DFT results

We ran LDA on Ga1 In2 (space group No. 65) and found that its mean atomic volume is 22 Å³ per atom.
When Al1 C3 Zr4 (space group No. 194) is calculated with MACE-MPA-0 (machine-learned potential), the B0 is 188 GPa.